First-principles data

* Al<sub>2</sub>NiRh (P4/mmm): PET-OMAD-S (machine-learned potential) polycrystalline shear modulus in the Voigt-Reuss-Hill approximation 72.31 GPa, modulus of elasticity (Hill average) 190.4 GPa, elastic tensor component C<sub>11</sub> 245.1 GPa, elastic tensor component C<sub>12</sub> 119.5 GPa, elastic tensor component C<sub>13</sub> 155.9 GPa, elastic tensor component C<sub>33</sub> 202.2 GPa
* rock-salt potassium chloride: PBEsol polycrystalline shear modulus in the Voigt-Reuss-Hill approximation 9.98 GPa, modulus of elasticity (Hill average) 25.40 GPa, elastic tensor component C<sub>11</sub> 43.60 GPa, elastic tensor component C<sub>12</sub> 6.12 GPa, elastic tensor component C<sub>44</sub> 6.36 GPa [experiment: shear modulus 9.3 GPa, Young's modulus 23 GPa (polycrystal, 298 K), C11 40.78 GPa (NaCl structure, single crystal, 298 K, adiabatic, ultrasonic), C12 7.05 GPa (adiabatic), C44 6.25 GPa (rocksalt)]